DFT results

Within DFT (PBEsol), BiFO (space group R-3m, #166) ((0001)-plane biaxial strain: -1.2%) is found to have a static dielectric constant ε_0 of 30.
Within DFT (PBEsol), Li5NaP2 (space group P3m1, #156) ((0001)-plane biaxial strain: +2%, cell clamped out of plane) is found to have a static dielectric constant ε_0 of 13.
Within DFT (PBE), Al3AsP2 (space group P3m1, #156) ((0001)-plane biaxial strain: +2.4%, cell clamped out of plane) is found to have a static dielectric constant ε_0 of 11.
Within DFT (PBEsol), Hf3O8Zr (space group I-42m, #121) is found to have a static dielectric constant ε_0 of 59.